Calculated properties

At the MS-PBEl level, a neutral bismuth vacancy in Bi2ScBa3O9 in P-3m1 (30-atom supercell, elemental reference states) (remark: doubtful: it includes the strain energy of another functional's geometry) shows a formation energy E_f of 7.79 eV. At the PBEsol level, a selenium atom occupying a tellurium lattice site in Pd7MgAs2Te2 in I4/mmm (1 of 4 replaced) shows a substitution energy of 0.28 eV.